- CsUVO6 (021) surface (P2_1/c), O (out of CsUV2O9) termination above CsUV2O8 (out of CsUV2O9) and O, from the bulk band edges: r2SCAN ionization energy 6.77 eV
- Mn3PdO8 (R-3m): r²SCAN+U+rVV10 formation energy per atom -1.44 eV atom⁻¹
- ordered Ba0.5Ca0.5O2 (001) surface (P-1), O termination above Ba and, on the other side, CaO2 termination above O: r2SCAN surface energy γ̄ (mean of top and bottom surfaces) 0.58 J/m2, height of occupied surface states above the valence-band maximum (VBM) 0.30 eV, mean tensile surface stress averaged over in-plane directions 1.5 N/m
- Mn7Pd9 (I4/mmm), V_Pd (q = 0), site 2b at 0 0 0.5, Pd-rich: r2SCAN defect formation energy (no ionic relaxation) 1.61 eV, ΔM_tot 0.5 μB
- SrLa2O4 (Fd-3m), Cr on La's site: r²SCAN with HSE06 band edges no-phonon line energy for electron trapping by the defect in charge state +1 2.92 eV, relaxation energy for electron capture in charge state +1 1.88 eV, average phonon energy for electron capture in charge state +1 48 meV, classical electron capture barrier for charge state +1 0.15 eV, luminescence band maximum for radiative capture of an electron by the defect with charge +1 1.04 eV, FWHM at 300 K of the luminescence from electron capture by a centre of charge +1 0.83 eV
- Na2Zn2O3 (P4_32_12), V_Na (q = 0), Na-rich: r2SCAN energy of formation 3.41 eV
- monoclinic ZrO2, K_i: HSE06 (remark: further charges may be stable) zero-phonon line (ZPL) for hole capture at q = 0 4.80 eV, relaxation energy for hole capture in charge state 0 0.68 eV, vertical emission energy for radiative hole capture by the 0 state 4.12 eV, emission bandwidth at 300 K for hole capture by a center of charge 0 0.56 eV
- Ba2Rh (P6_3mc): r²SCAN+rVV10 cell volume per atom 41.0 Å^3/atom